[r2SCAN] cubic ordered Mg0.75Hg0.25Te (P-43m, #215), Br(Te) defect, 1 in 16: unit-cell edge length a = 6.506 Å, average nearest-neighbor distance at the 4-coordinate dopant site = 2.952 Å, change in average atomic volume = 0.711 %